| Formula | Case | Method | Remark | Result |
|---|---|---|---|---|
| non-crystalline In–Ga–Zn oxide with [In]:[Ga]:[Zn] = 2:1:3 | O atom (bonded to 3 In and 1 Zn; 3.36 Å from the defect) at an O vacancy (charge 0; the missing O was bonded to 2 In and 2 Zn; nearest metals In at 1.3 Å, Zn at 2.1 Å, In at 2.4 Å, Zn at 3.1 Å and Zn at 3.1 Å) | HSE06 on r2SCAN geometries | such values missed their lab check; a learned potential made the glass | ¹⁷O C_Q 2.45 MHz |
| amorphous InGaZnO4 quenched at 3 K/ps | O atom (bonded to 2 In and 1 Zn; to 3 In and 1 Zn without the defect; 3.69 Å from the defect) at an O vacancy holding one H (charge -1; as H on metal; the missing O was bonded to 2 In and 2 Zn; nearest metals In at 1.7 Å, Zn at 1.9 Å, In at 2.1 Å, Zn at 2.4 Å and Ga at 3.4 Å) | r²SCAN | such values missed their lab check; a learned potential made the glass; it may ionize in a larger cell; metals trap two of the electrons, and in HSE06 such forms are almost never as stable as charge +1 | ¹⁷O C_Q 4.71 MHz; quadrupolar asymmetry parameter ηQ 0.71 |
| non-crystalline In–Ga–Zn oxide with [In]:[Ga]:[Zn] = 2:1:1 | O atom (bonded to 2 In and 2 Zn at 1.99 to 2.21 Å), undefected host, quenched structure no. 8 | LAK on r2SCAN geometries | such values missed their lab check; a learned potential made the glass | ¹⁷O C_Q -2.12 MHz |
| non-crystalline In–Ga–Zn oxide with [In]:[Ga]:[Zn] = 3:2:1 | O atom (bonded to 2 Ga and 1 Zn; 3.91 Å from the defect) at interstitial H (charge -1; as H on metal; nearest metals Zn at 1.6 Å, In at 1.9 Å, In at 2.8 Å, Ga at 3.1 Å and In at 3.4 Å) | r²SCAN | such values missed their lab check; a learned potential made the glass; usually not the lowest form at this charge; includes a lasting rearrangement of the glass; the sign means little, as η is near 1 | ¹⁷O C_Q 4.75 MHz; quadrupolar asymmetry parameter ηQ 0.91 |
| amorphous In-Ga oxide (In:Ga = 1:1) | O atom (bonded to 1 In and 2 Ga; 3.07 Å from the defect) (the higher in coupling of 2 such) at interstitial H (charge -1; as H on metal; nearest metals Ga at 1.5 Å, In at 2.3 Å, Ga at 3.2 Å, In at 3.3 Å and Ga at 3.3 Å) | LAK on r2SCAN geometries | such values missed their lab check; a learned potential made the glass; usually not the lowest form at this charge | ¹⁷O C_Q 4.78 MHz |
| amorphous Ga-Zn-O with Ga:Zn = 2:1 | O atom (bonded to 2 Ga and 1 Zn; 3.80 Å from the defect) at an O vacancy with two H 3.4 and 5.8 Å away (charge +2; as one H on metal and a hydroxyl; the missing O was bonded to 2 Ga and 1 Zn; the metals nearest to the vacant site are Ga at 1.7 Å, Ga at 2.0 Å, Zn at 2.2 Å, Ga at 3.3 Å and Zn at 3.4 Å) | HSE06 on r2SCAN geometries | such values missed their lab check; a learned potential made the glass; includes a lasting rearrangement of the glass | ¹⁷O C_Q 5.87 MHz |
| amorphous In-Ga-Zn oxide (In:Ga:Zn = 2:3:1) | O atom (bonded to 3 In and 1 Zn at 2.09 to 2.24 Å), defect-free, quenched sample 7 | r2SCAN with semicore states | such values missed their lab check; a learned potential made the glass | ¹⁷O C_Q -3.86 MHz |
| amorphous Ga-Zn-O with Ga:Zn = 1:2 | O atom (bonded to 1 Ga and 3 Zn; 2.46 Å from the defect) at an O vacancy (charge 0; the missing O was bonded to 1 Ga and 2 Zn; nearest metals Ga at 1.5 Å, Zn at 1.5 Å, Zn at 1.9 Å, Ga at 3.0 Å and Zn at 3.3 Å) | HSE06 on r2SCAN geometries | such values missed their lab check; a learned potential made the glass | ¹⁷O C_Q -3.12 MHz |
| amorphous Ga-Zn oxide (Ga:Zn = 1:5) | O atom (bonded to 4 Zn; 3.13 Å from the defect) at interstitial H (charge +1; as a hydroxyl; nearest metals Zn at 2.3 Å, Zn at 2.5 Å, Zn at 2.5 Å, Zn at 2.6 Å and Zn at 2.7 Å) | HSE06 on r2SCAN geometries | such values missed their lab check; a learned potential made the glass | ¹⁷O C_Q -1.35 MHz |
| amorphous Ga-Zn-O with Ga:Zn = 1:1 | O atom (bonded to 1 Ga and 3 Zn; 3.00 Å from the defect) at an O vacancy holding one H (charge -1; as H on metal; the missing O was bonded to 2 Ga and 1 Zn; nearest metals Zn at 1.7 Å, Ga at 1.7 Å, Ga at 2.1 Å, Zn at 3.4 Å and Ga at 3.5 Å) | r²SCAN | such values missed their lab check; a learned potential made the glass; metals trap two of the electrons | ¹⁷O C_Q 2.90 MHz; quadrupolar asymmetry parameter ηQ 0.56 |
| amorphous In-Zn-O with In:Zn = 1:5 | O atom (bonded to 4 Zn; 3.11 Å from the defect) at interstitial H (charge -1; as a hydroxyl; nearest metals Zn at 2.4 Å, Zn at 2.5 Å, Zn at 2.7 Å, Zn at 2.8 Å and Zn at 2.8 Å) | r²SCAN | such values missed their lab check; a learned potential made the glass; it may ionize in a larger cell; metals trap two of the electrons, and in HSE06 such forms are almost never as stable as charge +1 | ¹⁷O C_Q -2.53 MHz; quadrupolar asymmetry parameter ηQ 0.59 |
| amorphous In-Ga-O with In:Ga = 1:5 | O atom (bonded to 2 In and 1 Ga; 3.48 Å from the defect) at interstitial H (charge +1; as a hydroxyl; nearest metals Ga at 2.3 Å, Ga at 2.5 Å, Ga at 2.7 Å, In at 2.9 Å and In at 3.1 Å) | LAK on r2SCAN geometries | such values missed their lab check; a learned potential made the glass | ¹⁷O C_Q 5.73 MHz |
| non-crystalline In–Ga–Zn oxide with [In]:[Ga]:[Zn] = 1:2:1 | O atom (bonded to 2 Ga and 1 Zn; 2.74 Å from the defect) at an O vacancy holding one H (charge -1; as H on metal; the missing O was bonded to 1 In and 2 Zn; nearest metals Zn at 1.7 Å, Zn at 1.9 Å, In at 2.3 Å, Ga at 3.3 Å and Ga at 3.7 Å) | r²SCAN | such values missed their lab check; a learned potential made the glass; metals trap two of the electrons, and in HSE06 such forms are almost never as stable as charge +1 | ¹⁷O C_Q 4.01 MHz; quadrupolar asymmetry parameter ηQ 0.29 |
| amorphous In-Ga-Zn oxide (In:Ga:Zn = 1:1:4) | O atom (bonded to 1 In, 1 Ga and 1 Zn; 3.87 Å from the defect) at interstitial H (charge -1; as H on metal; nearest metals Zn at 1.6 Å, Ga at 2.2 Å, Ga at 2.6 Å, Ga at 3.0 Å and Zn at 3.1 Å) | LAK on r2SCAN geometries | such values missed their lab check; a learned potential made the glass; usually not the lowest form at this charge; includes a lasting rearrangement of the glass | ¹⁷O C_Q 4.08 MHz |
| non-crystalline In–Ga–Zn oxide with [In]:[Ga]:[Zn] = 1:3:2 | O atom (bonded to 3 Ga and 1 Zn; to 1 Ga and 3 Zn without the defect; 2.30 Å from the defect) at an O vacancy with one H 3.6 Å away (charge -1; as H on metal; the missing O was bonded to 1 Ga and 3 Zn; the metals nearest to the vacant site are Zn at 1.2 Å, Ga at 1.6 Å, Zn at 2.4 Å, Ga at 3.0 Å and Ga at 3.5 Å) | LAK on r2SCAN geometries | such values missed their lab check; a learned potential made the glass; metals trap two of the electrons, and in HSE06 such forms are almost never as stable as charge +1 | ¹⁷O C_Q 1.79 MHz |
| amorphous In-Zn-O with In:Zn = 1:3 | O atom (bonded to 2 In and 2 Zn; to 1 In and 2 Zn without the defect; 3.68 Å from the defect) at an O vacancy (charge +2; the missing O was bonded to 4 Zn; nearest metals Zn at 1.5 Å, Zn at 1.9 Å, Zn at 2.8 Å, Zn at 2.9 Å and Zn at 3.0 Å) | HSE06 on r2SCAN geometries | such values missed their lab check; a learned potential made the glass; includes a lasting rearrangement of the glass | ¹⁷O C_Q -1.41 MHz |
| amorphous In-Zn-O with In:Zn = 1:2 | O atom (bonded to 3 In and 1 Zn; to 3 In and 2 Zn without the defect; 3.27 Å from the defect) at interstitial H (charge -1; as H on metal; nearest metals Zn at 1.7 Å, In at 2.0 Å, Zn at 2.7 Å, In at 2.8 Å and Zn at 2.9 Å) | HSE06 on r2SCAN geometries | such values missed their lab check; a learned potential made the glass; usually not the lowest form at this charge; includes a lasting rearrangement of the glass | ¹⁷O C_Q 2.50 MHz |
| non-crystalline In–Ga–Zn oxide with [In]:[Ga]:[Zn] = 1:4:1 | O atom (bonded to 3 Ga; 3.69 Å from the defect) at interstitial H (charge +1; as a hydroxyl; nearest metals Ga at 2.3 Å, In at 2.8 Å, Ga at 3.0 Å, Zn at 3.1 Å and Ga at 3.2 Å) | LAK on r2SCAN geometries | such values missed their lab check; a learned potential made the glass; includes a lasting rearrangement of the glass | ¹⁷O C_Q 6.04 MHz |
| non-crystalline In–Ga–Zn oxide with [In]:[Ga]:[Zn] = 4:1:1 | O atom (bonded to 3 In and 1 Ga; 3.37 Å from the defect) at an O vacancy holding one H (charge +1; as H on metal; the missing O was bonded to 4 In; nearest metals In at 2.1 Å, In at 2.3 Å, In at 2.5 Å, In at 2.6 Å and Ga at 3.3 Å) | HSE06 on r2SCAN geometries | such values missed their lab check; a learned potential made the glass | ¹⁷O C_Q -2.70 MHz |
| non-crystalline In–Ga–Zn oxide with [In]:[Ga]:[Zn] = 10:1:1 | O atom (of a hydroxyl; neighbours Zn at 2.14 Å (which has 4 O), In at 2.24 Å (6 O), In at 2.38 Å (6 O); H at 0.988 Å; 0.99 Å from the defect) at interstitial H (charge -1; as a hydroxyl; nearest metals In at 2.6 Å, In at 2.6 Å, In at 2.8 Å, In at 2.9 Å and Zn at 2.9 Å) | HSE06 on r2SCAN geometries | such values missed their lab check; a learned potential made the glass; metals trap two of the electrons, and in HSE06 such forms are almost never as stable as charge +1; includes a lasting rearrangement of the glass | ¹⁷O C_Q -5.50 MHz; quadrupolar asymmetry parameter ηQ 0.28 |
| amorphous Ga-Zn-O with Ga:Zn = 5:1 | O atom (bonded to 3 Ga; 2.44 Å from the defect) at interstitial H (charge -1; as H on metal; nearest metals Ga at 1.7 Å, Ga at 1.8 Å, Ga at 2.8 Å, Ga at 3.0 Å and Ga at 3.6 Å) | LAK on r2SCAN geometries | such values missed their lab check; a learned potential made the glass; usually not the lowest form at this charge; includes a lasting rearrangement of the glass | ¹⁷O C_Q 4.89 MHz |
| amorphous In-Ga-Zn oxide (In:Ga:Zn = 3:1:1) | O atom (bonded to 1 In, 1 Ga and 1 Zn; 3.17 Å from the defect) at an O vacancy holding two H (charge 0; as two H on metals; the missing O was bonded to 2 In and 1 Ga; nearest metals In at 1.8 Å, Ga at 2.0 Å, In at 2.9 Å, Zn at 3.1 Å and In at 3.3 Å) | r²SCAN | such values missed their lab check; a learned potential made the glass; includes a lasting rearrangement of the glass | ¹⁷O C_Q 4.89 MHz; quadrupolar asymmetry parameter ηQ 0.74 |
| amorphous In-Ga oxide (In:Ga = 2:1) | O atom (neighbours Ga at 1.91 Å (which has 4 O), In at 2.12 Å (5 O), In at 2.21 Å (5 O), In at 2.31 Å (6 O); 2.32 Å from the defect) at an O vacancy (charge 0; the missing O was bonded to 4 In; nearest metals In at 1.7 Å, In at 1.9 Å, In at 2.3 Å, In at 2.4 Å and Ga at 3.5 Å) | r²SCAN | such values missed their lab check; a learned potential made the glass; it may ionize in a larger cell | ¹⁷O C_Q 2.53 MHz; quadrupolar asymmetry parameter ηQ 0.26 |
| non-crystalline In–Ga–Zn oxide with [In]:[Ga]:[Zn] = 2:1:2 | O atom (bonded to 3 In and 1 Ga at 2.01 to 2.23 Å), undefected host, quenched structure no. 6 | r2SCAN with semicore states | such values missed their lab check; a learned potential made the glass | ¹⁷O C_Q 1.85 MHz |
| amorphous In-Ga-O with In:Ga = 1:2 | O atom (bonded to 1 In and 2 Ga; 2.61 Å from the defect) at interstitial H (charge -1; as H on metal; nearest metals Ga at 1.7 Å, In at 2.1 Å, Ga at 2.5 Å, Ga at 3.1 Å and Ga at 3.4 Å) | HSE06 on r2SCAN geometries | such values missed their lab check; a learned potential made the glass; usually not the lowest form at this charge | ¹⁷O C_Q 5.38 MHz |
| non-crystalline In–Ga–Zn oxide with [In]:[Ga]:[Zn] = 1:3:6 | O atom (bonded to 2 Ga and 1 Zn; 2.84 Å from the defect) at an O vacancy holding one H (charge -1; as H on metal; the missing O was bonded to 1 Ga and 3 Zn; nearest metals Ga at 1.8 Å, Zn at 2.0 Å, Zn at 2.0 Å, Zn at 2.6 Å and In at 3.3 Å) | LAK on r2SCAN geometries | such values missed their lab check; a learned potential made the glass; it may ionize in a larger cell; metals trap two of the electrons, and in HSE06 such forms are almost never as stable as charge +1 | ¹⁷O C_Q 3.99 MHz |
| amorphous In2O3 | O atom (bonded to 4 In; 3.02 Å from the defect) at interstitial H (charge +1; as a hydroxyl; nearest metals In at 2.4 Å, In at 2.6 Å, In at 2.7 Å, In at 2.9 Å and In at 3.0 Å) | r²SCAN | such values missed their lab check; a learned potential made the glass | ¹⁷O C_Q 2.02 MHz; quadrupolar asymmetry parameter ηQ 0.81 |
| amorphous In-Zn-O with In:Zn = 2:1 | O atom (bonded to 3 In and 1 Zn; 2.97 Å from the defect) at interstitial H (charge -1; as a hydroxyl; nearest metals In at 2.4 Å, In at 2.5 Å, In at 2.6 Å, Zn at 2.6 Å and In at 2.9 Å) | HSE06 on r2SCAN geometries | such values missed their lab check; a learned potential made the glass; the structure isn't a minimum in HSE06; it may ionize in a larger cell; metals trap two of the electrons, and in HSE06 such forms are almost never as stable as charge +1; includes a lasting rearrangement of the glass; the sign means little, as η is near 1 | ¹⁷O C_Q 1.79 MHz |
| non-crystalline In–Ga–Zn oxide with [In]:[Ga]:[Zn] = 5:1:3 | O atom (bonded to 2 In and 1 Ga; 2.25 Å from the defect) at an O vacancy holding two H (charge +2; as one H on metal and a hydroxyl; the missing O was bonded to 2 In, 1 Ga and 1 Zn; nearest metals In at 2.2 Å, Zn at 2.2 Å, In at 2.3 Å, Ga at 2.3 Å and In at 3.4 Å) | r²SCAN | such values missed their lab check; a learned potential made the glass | ¹⁷O C_Q 4.83 MHz; quadrupolar asymmetry parameter ηQ 0.85 |
| amorphous In-Zn-O with In:Zn = 5:1 | O atom (bonded to 3 In; 3.99 Å from the defect) at interstitial H (charge -1; as H on metal; nearest metals Zn at 1.7 Å, In at 1.9 Å, In at 2.3 Å, In at 3.1 Å and In at 3.4 Å) | LAK on r2SCAN geometries | such values missed their lab check; a learned potential made the glass; usually not the lowest form at this charge | ¹⁷O C_Q 2.01 MHz |
| amorphous In-Ga oxide (In:Ga = 3:1) | O atom (bonded to 3 In and 1 Ga; 3.10 Å from the defect) at interstitial H (charge -1; as a hydroxyl; nearest metals Ga at 2.3 Å, In at 2.7 Å, In at 2.8 Å, In at 2.9 Å and In at 3.1 Å) | HSE06 on r2SCAN geometries | such values missed their lab check; a learned potential made the glass; metals trap two of the electrons, and in HSE06 such forms are almost never as stable as charge +1; includes a lasting rearrangement of the glass; the sign means little, as η is near 1 | ¹⁷O C_Q 2.73 MHz |
| amorphous In-Ga-Zn oxide (In:Ga:Zn = 1:1:2) | O atom (bonded to 2 In and 2 Zn at 2.01 to 2.18 Å), defect-free, quenched sample 8 | r2SCAN with semicore states | such values missed their lab check; a learned potential made the glass | ¹⁷O C_Q -4.20 MHz |